DFT results

LDA predicts that IrLiSe2 (R-3m) (-1.5% isotropic strain within the (11-20) plane) has a volume of 17 Å³ per atom.